First-principles data

Task: estimate the r2SCAN result for BBaF5 in Pmn21 (remark: signs depend on the cell's orientation).
Answer: r33^ion -0.23 pm/V, r51^ion 0.28 pm/V, r13^ion 0.11 pm/V, r23^ion -0.20 pm/V and r42^ion 0.06 pm/V

Task: estimate the HSE06 with spin–orbit coupling result for electron transport in TiS2 (titanium disulfide) in P63mc.
Answer: Seebeck coefficient S at T = 600 K and doping concentration 1e+18 cm⁻³ -601 uV/K, Seebeck coefficient S at T = 600 K and doping concentration 1e+19 cm⁻³ -552 uV/K, Seebeck coefficient S at T = 600 K and doping concentration 1e+20 cm⁻³ -356 uV/K and Seebeck coefficient S at T = 600 K and doping concentration 1e+21 cm⁻³ -160 uV/K